Simulation summary

Compound  Space group  Case  Method  Result
RbZn3GaS5  C2  -  r2SCAN  shear modulus 24 GPa; Young modulus 61 GPa
ordered Sn0.025Ge0.625Si0.35  P-4  (210)-oriented surface  r2SCAN  E_surf 1.31 J/m2